Ba2Ir4Sn3Sb in P-4m2 by r²SCAN → unscreened plasma energy of free electrons 3.16 eV, least unscreened plasma energy over polarisations 1.45 eV, lowest plasmon 11.99 eV, plasmonic quality −ε1/ε2 at 633 nm 0.23, sunlight absorbed by an opaque piece 43 %, daylight through a 10 nm film 34 %
MgTiF6 in R-3 by r²SCAN → hole mass (in the ab plane) 7.7 m_e, hole mass (along c) 6.2 m_e